Computed values

| compound | space group | system | method | remark | result |
|---|---|---|---|---|---|
| amorphous oxide of In and Zn in the atomic ratio 1:2 | - | In atom (neighbours O at 2.08, 2.12, 2.18 and 2.27 Å; nearest metal Zn at 2.93 Å; 2.02 Å from the defect) with the most spin in its sphere at an O vacancy (charge +1; the missing O was bonded to 1 In and 2 Zn; nearest metals Zn at 1.9 Å, In at 2.0 Å, Zn at 2.9 Å, Zn at 3.3 Å and Zn at 3.4 Å) | LAK on r2SCAN geometries | a learned potential made the glass; it may ionize in a larger cell; this form is never the stable one in HSE06 | s-orbital spin population in the atom's PAW sphere 0.085 electrons; p-electron spin moment of the atom within its PAW sphere 0.050 electrons; spin-up minus spin-down d occupation in the atom's PAW sphere 0.009 electrons |
| monoclinic hafnia | - | Ti–H complex (Ti$_{\mathrm{Hf}}$–H$_{\mathrm{i}}$), charge 0, spin 1/2, about C1 symmetry, nucleus: O with 1 Ti at 2.09 Å and 3 Hf at 2.12 to 2.22 Å, 2.09 Å from the atom with the most spin | r2SCAN on HSE06 geometries | - | ¹⁷O NQCC 0.72 MHz; atomic spin population (Voronoi partitioning) 0.025 electrons |
| polar Pca2₁ phase of Hf$_{0.5}$Zr$_{0.5}$O$_{2}$ with 6.25 cat.% Sn | - | mechanically free, single SQS configuration Hf$_{15}$Zr$_{15}$Sn$_{2}$O$_{64}$, uniform polarization flip, spacer layers turn polar and polar layers turn into spacers | LDA | not checked against measurements; another path to the same state is lower | ferroelectric switching energy barrier 119.5 meV per formula unit |
| wurtzite-structure AlN with an overall cation-site In fraction of 16.7% and the dopants placed only in every other basal plane | - | no applied stress or strain, modeled with an Al$_{40}$In$_{8}$N$_{48}$ cell | r2SCAN+rVV10 | - | mean Al charge state from Bader partitioning, positive for electron loss 2.50 e; mean In charge state from Bader partitioning, positive for electron loss 1.55 e; mean N charge state from Bader partitioning, positive for electron loss -2.34 e |
| a shorted capacitor of polar (Pca21) Hf0.5Zr0.5O2 (111) between Ru(0001) electrodes | - | 6 cation planes thick, ordered alloy, hcp Ru strained to fit the film, abrupt single-domain model, polarization counted from cubic fluorite, with 1/4 O removed for each outermost cation at its top interface, polarized away from the top interface | PBEsol with a finer k-mesh on r2SCAN+rVV10 geometries | the same calculation in HSE06 missed its lab check | electron Schottky barrier height with polarization pointing away from the interface 1.41 eV; Φ$_{n}$ (P pointing toward the interface) 1.74 eV; hole Schottky barrier height with polarization pointing away from the interface 2.60 eV; p-type Schottky barrier with polarisation pointing towards the interface 2.27 eV |
| the aqueous cleavage of the Si-O bond of Si(OSiH3)3-OH (a cluster model of SiO2) by HF with acetic acid | - | 3 further explicit waters, etchant at 1 mol/L, its parts already together, associative path | LC-ωPBE-D3(BJ)/SMD//B3LYP-D4 | this method missed its lab check | Gibbs energy change ΔG for forming the prereaction complex from the separated reactants at 25 °C 26.0 kJ mol⁻¹; G(TS1) − G(separated reactants) for Si–F bond formation with H transfer at 25 °C 57.8 kJ mol⁻¹; relative Gibbs energy of intermediate 1 (adduct, 25 °C, separated reactants = 0) 44.7 kJ mol⁻¹; ΔG of the second intermediate vs. separated reactants (adduct, 25 °C) 29.8 kJ mol⁻¹; free energy of the third transition state (Si-O bond breaking) with respect to the isolated reactants at 25 °C 36.7 kJ mol⁻¹; Gibbs free energy of the product complex relative to the separated reactants at 25 °C 8.6 kJ mol⁻¹ |
| amorphous InGaZnO4 of low density (5.53 g/cm³) | - | Ga atom (bonded to 4 O; 3.99 Å from the defect) at an O vacancy holding two H (charge +2; as one H on metal and a hydroxyl; the missing O was bonded to 3 In and 1 Ga; nearest metals Ga at 1.9 Å, In at 2.3 Å, In at 2.4 Å, In at 2.6 Å and In at 3.5 Å) | HSE06 on r2SCAN geometries | such values missed their lab check; a learned potential made the glass; includes a lasting rearrangement of the glass | ⁷¹Ga quadrupole coupling C_Q (eQV_zz/h) 18.5 MHz |
| the gas-phase dissociative electron attachment e⁻ + Sn(OH)2 → Sn(OH) + OH⁻ | - | - | ωB97M-V//ωB97X-D3(BJ) | not checked against measurements | minimum energy thermochemically required for the reaction at 0 K 2.38 eV |
| LaF$_{3}$(0001) slab | - | ligand transfer F* + HCl → Cl* + HF, which hands Cl to a top La atom (originally bonded to 9 F), 1.33 nm^2 surface supercell | transition-state theory on rev-vdW-DF2//r2SCAN+rVV10 | r2SCAN+rVV10 missed its lab check on barriers; the products lie above the transition state | common logarithm of the reaction frequency per free site in s⁻¹ at 250 °C, gas supplied at 1 Torr 4.6; common logarithm of the reaction frequency per free site in s⁻¹ at 350 °C, gas supplied at 1 Torr 4.2; base-10 logarithm of the forward rate constant in s⁻¹ at 150 °C, with the adsorbed state as the initial state 9.8; base-10 logarithm of the forward rate constant in s⁻¹ at 250 °C, with the adsorbed state as the initial state 10.3; base-10 logarithm of the forward rate constant in s⁻¹ at 350 °C, with the adsorbed state as the initial state 10.6 |
| gas-phase dissociative ionization e⁻ + mmp → Me2CO⁺ + CH2OMe + 2 e⁻ | - | parent molecule: 1-methoxy-2-methyl-2-propoxyl radical | PBE0-D3(BJ)//ωB97X-D3(BJ) | not checked against measurements | minimum energy thermochemically required for the reaction at 0 K 9.46 eV |
| Si(100)-(2×1), with one OH and one H on each dimer, and every OH on the same side of the row | - | surface O atom (bonded to H and Si, and to Al of the adsorbate; donating an H bond to O; 0.1 Å below the adsorbate-free surface's top heavy atom) beside intact adsorbed AlCl3, coverage 0.85 per nm² | r2SCAN ΔSCF on r2SCAN+rVV10 geometries | its lab check passed, but had no case like this | oxygen 1s ionisation energy referred to the adsorbate-free surface's vacuum level after calibration against a single measured line 537.81 eV |
| an antiparallel bilayer of ZrSe2 on GaSe in AbbA BaC stacking | - | sites lettered from the bottom, anions in capitals, strained to a common lattice | r2SCAN+rVV10 | not checked against measurements | highest valence-band energy minus the top-side vacuum energy, at 0.18 of the way from the Γ point to the K point -5.939 eV; contribution of layer 1 from the bottom to the valence band maximum 84 %; contribution of layer 2 from the bottom to the valence band maximum 16 %; E$_{C}$(M) − E$_{vac}$,top -5.191 eV; projected weight of the lowest-energy conduction band state on layer 1 from the bottom 1 %; projected weight of the lowest-energy conduction band state on layer 2 from the bottom 99 % |
| wurtzite aluminum nitride | P6$_{3}$mc | O–vacancy complex (O$_{\mathrm{N}}$–v$_{\mathrm{N}}$), lowest-energy configuration for each charge state | DD-r2SCAN | the pair may not be bound; not checked against measurements | Ω$_{rel}$ for q = +2 with E$_{F}$ at the valence-band maximum -0.8 Å3; defect relaxation volume in charge state +2 at E$_{F}$ = E$_{CBM}$ 13.3 Å3; biaxial strain coefficient of the formation energy ((001) plane, tensile strain positive) in charge state +2, Fermi energy at the valence-band maximum 199 meV/%; strain derivative of the defect formation energy for uniaxial stress along [100] (tensile strain positive), charge state +2, E$_{F}$ at the VBM, minimum over defect orientations 64 meV/%; upper limit over orientations of the formation energy vs. tensile strain slope, uniaxial stress along [100], charge +2, Fermi energy at the valence band edge 80 meV/% |
| an isolated pair of neutral Br and Sn atoms | - | lowest electronic state found, relative to the separate atoms | scalar-relativistic PBE0 | not checked against measurements | interatomic potential at 0.3 Å 10409.7 eV; interatomic potential at 0.35 Å 7070.8 eV; interatomic potential at 0.4 Å 4994.3 eV; interatomic potential at 0.45 Å 3515.0 eV; interatomic potential at 0.5 Å 2543.1 eV; interatomic potential at 0.6 Å 1442.0 eV |
| bixbyite indium(III) oxide | - | Mg–vacancy complex (Mg$_{\mathrm{In}}$–v$_{\mathrm{In}}$), charge 0, spin 1, on the In site with 6 O at a mean 2.18 Å and the In site with 6 O at a mean 2.19 Å, about C1 symmetry, nucleus: In with 5 O at 2.08 to 2.18 Å, 3.62 Å from the atom with the most spin | DD-PBE0 on HSE06 geometries | the isotropic part lacks core polarization | A$_{iso}$(¹¹⁵In) -8.27 MHz; axial hyperfine parameter b for indium-115 (with A∥ = a + 2b) 0.78 MHz |
| monoanion [NbO(H$_{3}$SiO$_{4}$)(OH)$_{3}$(H$_{2}$O)]⁻ in water solution | - | octahedral, singlet, ligand bound by 1 O, protonated at O ×3; ligand, in any protonation state: silicate | ωB97M-V/SMD//B3LYP-D4 with 12 explicit outer waters | - | total charge on the outer waters from IAO population analysis -0.13 e |